Simulation summary

HSE06 run on Au2CuIn2Sn (R3m), neutral O interstitial, 24-atom cell, from the pure elements (remark: doubtful: it includes the strain energy of another functional's geometry) finished: formation energy = -0.43 eV
optB86b-vdW run on silver sulfide (Cmcm), Hg(Ag) (6-fold site), substituted fraction x = 1/16 (remark: doubtful: it includes the strain energy of another functional's geometry) finished: substitution energy = 0.81 eV
LDA run on Si2SeS (C2) (remark: doubtful: it relaxed to a cell whose proportions differ from the given one's by over 8%) finished: volume = 23.2 Å³/atom
optPBE-vdW run on thorium nitride chloride (P4/nmm) finished: formation energy = -2.36 eV/atom
PBEsol run on Ti6PtGe2 (P-62m), neutral Pt(Ti) (13-fold site), supercell of 27 atoms finished: density of states within about 0.4 eV of the Fermi level = 0.967 states/eV per atom
HSE06 run on Sr2Ag4In3Al (P-4m2), neutral Al(Ag) (site 3 of 3), relative to the pure elements, supercell of 30 atoms (remark: doubtful: it includes the strain energy of another functional's geometry) finished: formation energy = -0.06 eV
HSE06 run on (11-20)-oriented BaRhZn2 surface (R3m), 4.4-Å-thick slab (remark: doubtful: it includes the strain energy of another functional's geometry) finished: surface energy = 0.61 J/m2
r2SCAN run on A15 V3Co, Sb(Co), substituted fraction x = 1/8 finished: lattice constant a = 4.657 Å, mean distance from the doped site to its 12 nearest neighbours = 2.688 Å, change in volume per atom = 2.725 %
HISS run on Zr5Sn3S (P6_3/mcm) finished: density of states within about 0.4 eV of the Fermi level = 0.345 states/eV per atom
PBEsol run on (10-10)-oriented Hf6Si2P surface (P-62m), 12.4-Å-thick slab finished: work function = 3.97 eV
r²SCAN+rVV10 run on Sn2BiSb3Te8 (Cm), neutral Sn-on-Te antisite (site 7 of 8), 42-atom cell, from the pure elements finished: formation energy = 1.36 eV
PBEsol run on (001)-oriented Ca5Pd2 surface (C2/c), 11.3-Å-thick slab finished: work function = 2.99 eV
HSE06 run on LaCu4In (F-43m) finished: formation energy = -0.28 eV/atom
HSE06 run on SrGa4O7 (Pmn2_1), neutral V(O) (site 4 of 4), relative to the pure elements, supercell of 48 atoms (remark: doubtful: the cell isn't fully relaxed) finished: formation energy = 4.53 eV
PET-MAD-S 1.6 (machine-learned potential) run on MgLaPdSi2 (I-4m2) finished: volume = 19.5 Å³/atom
PET-OMat-S (machine-learned potential) run on (10-10)-oriented hafnium nitride surface (P6_3/mmc), 8.1-Å-thick slab finished: surface energy = 1.53 J/m2